r²SCAN run on SnPb3O [Pm-3m] finished: E_form = -0.30 eV per atom
PET-OMAD-S (machine-learned potential) run on BiCsS2 [R3m] finished: E_form = -0.81 eV per atom
SevenNet-0 (machine-learned potential) run on Hf2Zr2CuZnGa2 [R3m], 4 + 4 superlattice finished: E_form = -0.37 eV per atom
SevenNet-0 (machine-learned potential) run on RhTi3Hf2 [R-3m] finished: E_form = -0.34 eV per atom
r2SCAN-L run on Al2PdNiMg4 [P-3m1], superlattice, 2/2 stacking (remark: doubtful: it includes the strain energy of another functional's geometry) finished: E_form = -0.36 eV per atom
HSE run on Mg4ZnSiAl4 [Pmmm], superlattice, 1/1 stacking finished: E_form = 0.05 eV per atom
r²SCAN run on GaY3N [Pm-3m] finished: E_form = -1.17 eV per atom
PBEsol+D3 run on BiSr4SbBr2 [P21/m], superlattice, 2/2 stacking finished: E_form = -1.64 eV per atom
GGA-PBEsol run on Hf2ZrTaW4Si4 [Amm2], 1 + 1 superlattice finished: E_form = -0.45 eV per atom
r²SCAN run on Ti4Zn2ON [C2/m], 2 + 2 superlattice finished: E_form = -1.34 eV per atom
MACE-MPA-0 (machine-learned potential) run on IrTaP [Pnma] finished: E_form = -0.69 eV per atom
rSCAN run on PdCuHf2 [P4mm], superlattice, 1/1 stacking finished: E_form = -0.44 eV per atom